We ran DFT-HSE06 on O interstitial near the Si(001) interface with HfSiO4 (interface 2, lower Si (001) face/HfSiO4, 0.5 Å on the Si side, 3 Si coordination for charge +2, 2 Si coordination for charge -2) (remark: one site in one model; one charge is only metastable; not converged with the cell's size; its depth differs with its charge; this method missed its lab check) and found that its transition level above valence band of amorphous HfSiO4 (+1/0) is 0.87 eV and its transition level below conduction band of amorphous HfSiO4 (+1/0) is 5.03 eV.